With r2SCAN meta-GGA, we obtain for the Sn$_\text{Mg}$ defect in cubic MgZn$_{7}$Se$_{8}$ [F$\bar{4}$3m, #216] (alloy with an ordered atomic arrangement) a number of unpaired electrons in the +2 charge state of 0.0, a number of unpaired electrons in the +1 charge state of 1, a number of unpaired electrons in the 0 charge state of 0.0 and a m$_{loc}$(Sn), q = +1, PAW-sphere projection of 0.18 Bohr magnetons. Calculations on the Rh$_\text{Ta}$ defect in orthorhombic Ta$_{3}$N$_{5}$ (8f Wyckoff site, 6 N neighbours, mean distance 2.09 Å) with r2SCAN meta-GGA (remark: the spin is unsure) yield a number of unpaired electrons in the +6 charge state of 0.0, a number of unpaired electrons in the +5 charge state of 1, a number of unpaired electrons in the +3 charge state of 1, a number of unpaired electrons in the +2 charge state of 0.0, a number of unpaired electrons in the 0 charge state of 0.0 and a number of unpaired electrons in the -1 charge state of 1. Calculations on the Ni$_\text{Cd}$ defect in wurtzite CdSe [P6$_{3}$mc, #186] with r2SCAN+rVV10 yield a number of unpaired electrons in the +1 charge state of 3, a number of unpaired electrons in the 0 charge state of 2, a m$_{loc}$(Ni), q = +1, PAW-sphere projection of 1.48 Bohr magnetons and a m$_{loc}$(Ni), q = 0, PAW-sphere projection of 1.44 Bohr magnetons. With r2SCAN+rVV10, we obtain for the Cu$_\text{Cd}$ defect in cubic Mg$_{3}$CdTe$_{4}$ [P$\bar{4}$3m, #215] (alloy with an ordered atomic arrangement) (remark: the spin is unsure) a number of unpaired electrons in the +1 charge state of 2, a number of unpaired electrons in the 0 charge state of 1, a number of unpaired electrons in the -1 charge state of 0.0, a m$_{loc}$(Cu), q = +1, PAW-sphere projection of 0.38 Bohr magnetons and a m$_{loc}$(Cu), q = 0, PAW-sphere projection of 0.30 Bohr magnetons. Calculations on a vanadium atom occupying a titanium lattice site in rhombohedral BaTiO$_{3}$ with r2SCAN meta-GGA yield a number of unpaired electrons in the +1 charge state of 0.0, a number of unpaired electrons in the 0 charge state of 1, a number of unpaired electrons in the -1 charge state of 2, a number of unpaired electrons in the -2 charge state of 3, a m$_{loc}$(V), q = 0, PAW-sphere projection of 0.93 Bohr magnetons and a m$_{loc}$(V), q = -1, PAW-sphere projection of 1.70 Bohr magnetons. Calculations on the Pd$_\text{Ta}$ defect in ferroelectric LiTaO$_{3}$ [R3c, #161] with r2SCAN meta-GGA (remark: the spin is unsure) yield a number of unpaired electrons in the -4 charge state of 1, a number of unpaired electrons in the -5 charge state of 0.0, a m$_{loc}$(Pd), q = +2, PAW-sphere projection of 0.28 Bohr magnetons, a m$_{loc}$(Pd), q = +1, PAW-sphere projection of 0.33 Bohr magnetons, a m$_{loc}$(Pd), q = -2, PAW-sphere projection of 0.62 Bohr magnetons and a m$_{loc}$(Pd), q = -3, PAW-sphere projection of 1.33 Bohr magnetons. With r2SCAN meta-GGA, we obtain for the Pb$_\text{B}$ defect in cubic BN [F$\bar{4}$3m, #216] a number of unpaired electrons in the +1 charge state of 0.0 and a number of unpaired electrons in the 0 charge state of 1. With r2SCAN meta-GGA, we obtain for the Ca$_\text{In}$ defect in tetragonal InAlP$_{2}$ [P$\bar{4}$m2, #115] a number of unpaired electrons in the 0 charge state of 1 and a number of unpaired electrons in the -1 charge state of 0.0. With r2SCAN meta-GGA, we obtain for the Ag$_\text{Zr}$ defect in rhombohedral Pb$_{2}$ZrTiO$_{6}$ [R3m, #160] (remark: the spin is unsure) a number of unpaired electrons in the +4 charge state of 1, a number of unpaired electrons in the +3 charge state of 0.0, a number of unpaired electrons in the 0 charge state of 1, a number of unpaired electrons in the -2 charge state of 1, a number of unpaired electrons in the -3 charge state of 0.0 and a m$_{loc}$(Ag), q = +4, PAW-sphere projection of 0.01 Bohr magnetons. With r2SCAN meta-GGA, we obtain for the Co$_\text{Hf}$ defect in tetragonal HfO$_{2}$ [P4$_{2}$/nmc, #137] a number of unpaired electrons in the +6 charge state of 3, a number of unpaired electrons in the +4 charge state of 1, a number of unpaired electrons in the -1 charge state of 4, a number of unpaired electrons in the -2 charge state of 3 and a number of unpaired electrons in the -4 charge state of 1. With r2SCAN+rVV10, we obtain for the Pd$_\text{Al}$ defect in cubic AlSb (remark: the spin is unsure) a number of unpaired electrons in the 0 charge state of 1, a number of unpaired electrons in the -2 charge state of 1, a number of unpaired electrons in the -3 charge state of 0.0, a m$_{loc}$(Pd), q = 0, PAW-sphere projection of 0.26 Bohr magnetons and a m$_{loc}$(Pd), q = -2, PAW-sphere projection of 0.28 Bohr magnetons. Calculations on the Au$_\text{i}$ defect in rutile MgF$_{2}$ with r2SCAN meta-GGA (remark: the spin is unsure; a lower state may be missing) yield a number of unpaired electrons in the +1 charge state of 0.0 and a number of unpaired electrons in the -1 charge state of 0.0. With r2SCAN+rVV10, we obtain for the K$_\text{Al}$ defect in cubic In$_{3}$AlAs$_{4}$ [P$\bar{4}$3m, #215] (alloy with an ordered atomic arrangement) (remark: the spin is unsure) a number of unpaired electrons in the +1 charge state of 1, a number of unpaired electrons in the 0 charge state of 2, a number of unpaired electrons in the -1 charge state of 1, a number of unpaired electrons in the -2 charge state of 0.0, a m$_{loc}$(K), q = +1, PAW-sphere projection of 0.02 Bohr magnetons and a m$_{loc}$(K), q = 0, PAW-sphere projection of 0.07 Bohr magnetons. Calculations on the Br$_\text{F}$ defect in beta-YF$_{3}$ (at the 4c lattice site, which has 3 yttrium and 8 fluorine atoms as neighbours (mean distance 2.63 Å)) with r2SCAN meta-GGA yield a number of unpaired electrons in the +4 charge state of 0.0, a number of unpaired electrons in the +2 charge state of 0.0, a number of unpaired electrons in the +1 charge state of 1, a number of unpaired electrons in the 0 charge state of 0.0, a number of unpaired electrons in the -3 charge state of 1 and a number of unpaired electrons in the -4 charge state of 0.0. With r2SCAN+rVV10, we obtain for the Ti$_\text{Hf}$ defect in CdI2-type HfS$_{2}$ a number of unpaired electrons in the 0 charge state of 0.0, a number of unpaired electrons in the -1 charge state of 1 and a m$_{loc}$(Ti), q = -1, PAW-sphere projection of 0.69 Bohr magnetons. Calculations on the Zr$_\text{Al}$ defect in normal spinel MgAl$_{2}$O$_{4}$ with r2SCAN meta-GGA (remark: the spin is unsure) yield a number of unpaired electrons in the +1 charge state of 0.0, a number of unpaired electrons in the 0 charge state of 1, a number of unpaired electrons in the -1 charge state of 2, a m$_{loc}$(Zr), q = 0, PAW-sphere projection of 0.65 Bohr magnetons and a m$_{loc}$(Zr), q = -1, PAW-sphere projection of 1.12 Bohr magnetons. With r2SCAN+rVV10, we obtain for interstitial As in MgZnSe2 [P-4m2] (an ordered alloy) (remark: the spin is unsure; a lower state may be missing; the guest may have taken a host atom's site) a number of unpaired electrons in the +3 charge state of 0.0, a number of unpaired electrons in the +2 charge state of 1 and a m$_{loc}$(As), q = +2, PAW-sphere projection of 0.35 Bohr magnetons. With r2SCAN meta-GGA, we obtain for the K$_\text{i}$ defect in HfZrO$_{4}$ [Cmmm, #65] (remark: the spin is unsure; a lower state may be missing) a number of unpaired electrons in the +1 charge state of 0.0 and a number of unpaired electrons in the 0 charge state of 1. With r2SCAN meta-GGA, we obtain for the Ti$_\text{Ga}$ defect in cubic Ga$_{3}$AlP$_{4}$ [P$\bar{4}$3m, #215] (alloy with an ordered atomic arrangement) (remark: the spin is unsure) a number of unpaired electrons in the +1 charge state of 0.0, a number of unpaired electrons in the 0 charge state of 1, a number of unpaired electrons in the -1 charge state of 2, a m$_{loc}$(Ti), q = 0, PAW-sphere projection of 0.82 Bohr magnetons and a m$_{loc}$(Ti), q = -1, PAW-sphere projection of 1.38 Bohr magnetons.